DFT results

formula & case & theory & remark & result \\
\hline
amorphous Hf2Si2O5N2 & reaction Si-O + HF → Si-F + H-O of one molecule with one Si-O bond, at one 1.59 Å bond picked as typical, with the attacked Si bonded to 2 O and 2 N, and the leaving O to 1 Si and 1 Hf at an angle of 171° to the bond & r2SCAN on r2SCAN+rVV10 geometries & barely checked against measurements; a learned potential made the glass; other bonds change too; probably about 0.2 eV too low, to judge by coupled cluster on molecules; the search is unsure in glasses with a metal; includes the molecule's move from another atom, where it may react more easily; the attacked bond doesn't fully break & activation barrier (from the molecule's lowest state beside the bond) 1.44 eV \\
fluorinated α-Al$_2$O$_3$(0001) with 15.3 F/nm² & ligand transfer F* + AlCl3 → Cl* + AlFCl2, which hands Cl to a top Al atom (originally bonded to 3 O and 3 F), in-plane supercell area: 1.37 nm2 & HSE06-D3(BJ)//r2SCAN+rVV10 & r2SCAN+rVV10 missed its lab check on barriers; a surface atom is also pulled from its site & activation barrier (from the adsorbed state) 1.66 eV; transition-state energy (relative to the separated reactants) 1.13 eV; reverse barrier (from the adsorbed products) 0.36 eV \\
bare Cu(111) surface & reaction EtSH → SEt* + H* (by S-H scission; EtSH = ethanethiol), 0.88 nm² periodic slab model & rev-vdW-DF2//r2SCAN+rVV10 & r2SCAN+rVV10 missed its lab check on barriers & activation barrier (from the adsorbed state) 0.45 eV; transition-state energy (relative to the separated reactants) -0.29 eV \\
β-Si$_3$N$_4$(0001) terminated with 6.0 NH$_2$ and 6.0 NH groups per nm² & reaction N-H* + N-SiHCl2* → (N)2SiHCl* + HCl (later ligand exchange; following N-H* + SiHCl3 → N-SiHCl2* + HCl; the grafted Si is bonded to one NH of the surface), 1.50 nm² simulation cell & rev-vdW-DF2//r2SCAN+rVV10 & r2SCAN+rVV10 missed its lab check on barriers; a higher saddle may lie on the way; the saddle covers only a later part of the step & activation barrier 1.23 eV; reverse barrier (from the adsorbed products) 0.29 eV; overall barrier (largest rise from any state to a later one, desorption included) 1.80 eV \\